{"compound": "AgBS2", "space_group": "C2/c", "method": "PBEsol+D3(BJ)", "remark": "doubtful: it includes the strain energy of another functional's geometry", "formation energy [eV/atom]": -0.3}
{"compound": "CuRh2Sn2", "space_group": "Pmma", "system": "neutral interstitial tin (Sn_i), 30-atom supercell, referenced to the pure elements", "method": "PET-OMAD-S (machine-learned potential)", "formation energy [eV]": 0.5}
{"compound": "LaPdGa2Al4", "space_group": "P4/mmm", "method": "DFT (r2SCAN)", "remark": "doubtful", "density of states within about 0.4 eV of the Fermi level [states/eV per atom]": 0.211}
{"compound": "Nb2Co", "space_group": "I4/mcm", "system": "(101) surface, 9.6 Å film", "method": "MS-B86bl", "work function [eV]": 3.9}
{"compound": "TaVW4", "space_group": "P4/mmm", "method": "DFT (PBEsol)", "formation energy [eV/atom]": -0.1}
{"compound": "Ga7Al3", "space_group": "C2/m", "system": "(100) surface, 14.8 Å film", "method": "DFT (PBEsol)", "mean distance to the nearest neighbour [Å]": 2.697, "distance between the film's outermost nuclei [Å]": 13.71, "shortest distance between two atoms [Å]": 2.635}
{"compound": "CaPtH4", "space_group": "Immm", "system": "(100) surface, 3.9 Å film", "method": "hybrid DFT (HSE06)", "computed band gap [eV]": 3.6}
{"compound": "K2TiAs2", "space_group": "Ibam", "method": "DFT (r2SCAN)", "computed widest gap near the Fermi level [eV]": 0.565, "computed gap between filled and empty levels [eV]": 0.565}
{"compound": "FeCoAs4", "space_group": "P2/m", "system": "lead dopant on an arsenic site (PbAs) (next to 1 As, 2 Co and 1 Fe), on 1 of 16 sublattice sites", "method": "OFR2", "remark": "doubtful: the average over energy may be far from the value at the Fermi level itself, and can even change the other way", "density of states within about 0.4 eV of the Fermi level [states/eV per atom]": 0.366}
{"compound": "Ti2WIn", "space_group": "P4/mmm", "system": "neutral tungsten on the indium site (WIn), simulation box of 32 atoms", "method": "DFT (r2SCAN)", "density of states within about 0.4 eV of the Fermi level [states/eV per atom]": 0.674}
{"compound": "Hf4VC5", "space_group": "I4/mmm", "system": "neutral missing hafnium atom (Va_Hf) (site 2 of 2), 50-atom supercell, referenced to the pure elements", "method": "r2SCAN+SOC", "remark": "doubtful: it includes the strain energy of another functional's geometry", "formation energy [eV]": 8.6}
{"compound": "Ga3Al3P4As2", "space_group": "P-4m2", "system": "Sn substituting for Ga (next to 4 As), 1 in 12", "method": "r2SCAN+rVV10", "substitution energy [eV]": 1.8}
{"compound": "Ca3Pt4Si2", "space_group": "C2/m", "system": "(0 1 0) surface plane, film thickness 8.5 Å", "method": "DFT (PBEsol)", "surface energy [J/m2]": 1.2}
{"compound": "CrPd8", "space_group": "I4/mmm", "system": "(1 1 0) surface plane, film thickness 11.6 Å", "method": "r2SCAN+rVV10", "remark": "not the ground state; doubtful: it includes the strain energy of another functional's geometry", "surface energy [J/m2]": 2.0}
{"compound": "Mg2Rh6C", "space_group": "Fm-3m", "method": "DFT (PBEsol)", "remark": "without LO-TO splitting", "highest zone-center phonon [cm-1]": 603}
{"compound": "Au3Bi5Sb", "space_group": "P31m", "system": "(10-10) surface plane, film thickness 17.6 Å", "method": "hybrid DFT (HSE06)", "density of states within about 0.2 eV of the Fermi level [states/eV per atom]": 0.418}
{"compound": "In3GaP2Sb2", "space_group": "R3m", "system": "neutral gallium on the indium site (GaIn) (next to 4 P), 32-atom supercell, referenced to the pure elements", "method": "hybrid DFT (HSE06)", "remark": "doubtful: it includes the strain energy of another functional's geometry", "formation energy [eV]": 0.1}
{"compound": "Mn7FeAl8", "space_group": "Fd-3m", "system": "far pair", "method": "DFT (r2SCAN)", "density of states within about 0.4 eV of the Fermi level [states/eV per atom]": 0.555, "spin polarisation near the Fermi level [%]": -41.78, "net spin moment of the cell [μB]": 49.39, "largest spin moment on one atom [μB]": 3.338}
{"compound": "LaRhCuZn", "space_group": "R3m", "method": "TM", "density of states within about 0.4 eV of the Fermi level [states/eV per atom]": 0.509}
{"compound": "GaGeSb", "space_group": "P-3m1", "method": "rVV10", "density of states within about 0.4 eV of the Fermi level [states/eV per atom]": 0.106}
{"compound": "SrCa3Pt2Pd", "space_group": "R3m", "method": "vdW-DF-C09", "computed band gap [eV]": 0.0}
{"compound": "NaIrS2", "space_group": "P-3m1", "system": "neutral missing sodium atom (VNa), 36-atom supercell, referenced to the pure elements", "method": "DFT (r2SCAN)", "formation energy [eV]": 2.2}
{"compound": "BaAg5Zn2", "space_group": "Immm", "system": "(0 1 0) surface plane, film thickness 11.4 Å", "method": "DFT (PBEsol)", "remark": "doubtful", "density of states within about 0.2 eV of the Fermi level [states/eV per atom]": 0.389}
{"compound": "Co5Cu", "space_group": "P-6m2", "system": "(11-20) surface plane, film thickness 7.4 Å", "method": "DFT (PBEsol)", "surface energy [J/m2]": 2.8}
{"compound": "Hf2Zr2Co2In5", "space_group": "P2/m", "system": "neutral interstitial zirconium (Zr_i), 33-atom supercell, referenced to the pure elements", "method": "hybrid DFT (HSE06)", "remark": "doubtful: it includes the strain energy of another functional's geometry", "formation energy [eV]": 3.0}
{"compound": "VSe2", "space_group": "R3m", "system": "sheet, 3 layers", "method": "r2SCAN+rVV10", "largest spin moment on one atom [μB]": 1.123}
{"compound": "TiPt3S3Se5", "space_group": "Cm", "system": "neutral sulfur on the selenium site (SSe) (site 2 of 5), simulation box of 24 atoms", "method": "rVV10", "density of states within about 0.4 eV of the Fermi level [states/eV per atom]": 0.220}
{"compound": "GeC", "space_group": "P-6m2", "system": "(11-20) surface plane, film thickness 6.4 Å", "method": "SG4", "computed band gap [eV]": 0.0}
{"compound": "Zn2Ga2Al3", "space_group": "C2/m", "method": "DFT (PBEsol)", "formation energy [eV/atom]": 0.0}
{"compound": "Sc4Co15NiAl4", "space_group": "R3m", "method": "DFT (PBEsol)", "density of states within about 0.4 eV of the Fermi level [states/eV per atom]": 1.193, "spin polarisation near the Fermi level [%]": -39.65, "largest spin moment on one atom [μB]": 0.920}
{"compound": "MgAs2O6", "space_group": "P-31m", "system": "neutral interstitial arsenic (As_i), 27-atom supercell, referenced to the pure elements", "method": "GAM", "remark": "doubtful: it includes the strain energy of another functional's geometry", "formation energy [eV]": 6.9}
{"compound": "AcCuTeO6", "space_group": "P312", "system": "(11-20) surface plane, film thickness 10.4 Å", "method": "BEEF-vdW", "magnetic moment [μB/atom]": 0.1}